Calculations on Na2ReF7 (C2/c) with r2SCAN yield a theoretical band gap of 2.23 eV. Calculations on C2H5KN3O4PS (P-1, triclinic) with HSE06 yield a theoretical band gap of 5.16 eV.